At the r²SCAN0 level, Hf2TiO6 in No. 14 shows a high-frequency dielectric constant ε∞ of 4.48, a frequency of the lowest Γ-point optical mode of 39 cm⁻¹ and an ω_max(Γ) with LO–TO splitting of 873 cm⁻¹.

At the DFT (r2SCAN) level, AgV3O8 in No. 11 shows a high-frequency dielectric constant ε∞ of 6.12, a frequency of the lowest Γ-point optical mode of 31 cm⁻¹ and an average polar-mode frequency ⟨ω⟩ of 73 cm⁻¹.

At the r²SCANh level, perovskite barium stannate shows a high-frequency dielectric constant ε∞ of 4.10, a frequency of the lowest Γ-point optical mode of 134 cm⁻¹ and an ω_max(Γ) with LO–TO splitting of 725 cm⁻¹. In the lab, BaSnO3 (Pm-3m) shows an electronic permittivity of 3.39 (cubic perovskite, single crystal, melt-grown, ellipsometry).

At the r²SCANh level, Zn2SnS4 in No. 121 shows a high-frequency dielectric constant ε∞ of 5.34, a frequency of the lowest Γ-point optical mode of 98 cm⁻¹ and an ω_max(Γ) with LO–TO splitting of 384 cm⁻¹.

According to DFT (r2SCAN), Li2ZnS2 in No. 156 has a high-frequency dielectric constant ε∞ of 4.74.

According to r²SCAN+U, Na3Co2AlO6 in No. 164 has a high-frequency dielectric constant ε∞ of 4.16, a frequency of the lowest Γ-point optical mode of 78 cm⁻¹, an ω_max(Γ) with LO–TO splitting of 818 cm⁻¹, a lowest polar transverse optical phonon frequency ωTO of 207 cm⁻¹ and a zero-frequency birefringence of 0.678.

According to HSE06, on the structure from r²SCAN+U, Na4CoO3 in No. 9 has a high-frequency dielectric constant ε∞ of 2.90.

At the DFT (r2SCAN) level, BiMg2O2(PO4) in No. 63 shows a high-frequency dielectric constant ε∞ of 3.30, a frequency of the lowest Γ-point optical mode of 42 cm⁻¹ and an ω_max(Γ) with LO–TO splitting of 1158 cm⁻¹.

According to r²SCANh, Ga4SnO8 in C2/m has a high-frequency dielectric constant ε∞ of 3.48, a frequency of the lowest Γ-point optical mode of 107 cm⁻¹ and an ω_max(Γ) with LO–TO splitting of 794 cm⁻¹.

At the DFT (r2SCAN) level, C-type scandium oxide shows a high-frequency dielectric constant ε∞ of 4.26, a lowest optical phonon frequency of 165 cm⁻¹, an ω_max(Γ) with LO–TO splitting of 718 cm⁻¹ and a polar coupling factor 1/ε(∞) − 1/ε(0) of 0.1707. In the lab, it shows an electronic permittivity of 3.96 (square of refractive index).

According to PBEsol+U, on the structure from r²SCAN+U, Fe2O(PO4) in No. 15 has a high-frequency dielectric constant ε∞ of 8.12.

According to r²SCANh, Rb3GaO3 in C2/m has a high-frequency dielectric constant ε∞ of 2.81, a frequency of the lowest Γ-point optical mode of 45 cm⁻¹ and an ω_max(Γ) with LO–TO splitting of 656 cm⁻¹.

According to HSE06, on the structure from r²SCAN+U, Mn3Ta2O8 in No. 88 has a high-frequency dielectric constant ε∞ of 4.44.

According to r²SCAN+U, LuWO4 in No. 2 has a high-frequency dielectric constant ε∞ of 5.62, a lowest optical phonon frequency of 91 cm⁻¹, an ω_max(Γ) with LO–TO splitting of 839 cm⁻¹, a maximum principal refractive index n_max of 2.67 and a largest principal value of Z*(W) of 6.92 e.

At the PBE0 level, Na2CaP4O12 in P4/nbm shows a high-frequency dielectric constant ε∞ of 2.42, a frequency of the lowest Γ-point optical mode of 54 cm⁻¹ and an ω_max(Γ) with LO–TO splitting of 1370 cm⁻¹.

At the r²SCAN0 level, Rb2HfO3 in No. 63 shows a high-frequency dielectric constant ε∞ of 2.80, a frequency of the lowest Γ-point optical mode of 15 cm⁻¹ and an ω_max(Γ) with LO–TO splitting of 769 cm⁻¹.

According to HSE06, on the structure from r²SCAN+U, LiGdMo2O8 (lithium gadolinium molybdate) in No. 13 has a high-frequency dielectric constant ε∞ of 4.11.

According to hybrid DFT (HSE06), Zn2SiO4 in Pnma has a high-frequency dielectric constant ε∞ of 3.24, a frequency of the lowest Γ-point optical mode of -29 cm⁻¹ and an ω_max(Γ) with LO–TO splitting of 1044 cm⁻¹.

At the HSE06, on the structure from r²SCAN level, BaCrTeO6 in No. 5 shows a high-frequency dielectric constant ε∞ of 3.71.

According to r²SCANh, Ba8Ti3Nb4O24 in No. 164 has a high-frequency dielectric constant ε∞ of 4.84, a frequency of the lowest Γ-point optical mode of -222 cm⁻¹ and an ω_max(Γ) with LO–TO splitting of 883 cm⁻¹.

At the PBE0 level, orthorhombic perovskite strontium zirconate in No. 62 shows a high-frequency dielectric constant ε∞ of 4.00, a frequency of the lowest Γ-point optical mode of 94 cm⁻¹ and an ω_max(Γ) with LO–TO splitting of 799 cm⁻¹.

According to r²SCANh, BaZn(CO3)2 in No. 148 has a high-frequency dielectric constant ε∞ of 2.82, a frequency of the lowest Γ-point optical mode of -42 cm⁻¹ and an ω_max(Γ) with LO–TO splitting of 1583 cm⁻¹.

According to DFT (r2SCAN), chalcopyrite zinc germanium phosphide in No. 122 has a high-frequency dielectric constant ε∞ of 10.56, a frequency of the lowest Γ-point optical mode of 102 cm⁻¹, an ω_max(Γ) with LO–TO splitting of 400 cm⁻¹ and a maximum eigenvalue of the total (electronic + ionic) static dielectric tensor of 12.37. In experiments on it, the electronic permittivity is 10.07 (chalcopyrite).

According to DFT (r2SCAN), SbO(PO4) in No. 15 has a high-frequency dielectric constant ε∞ of 3.06.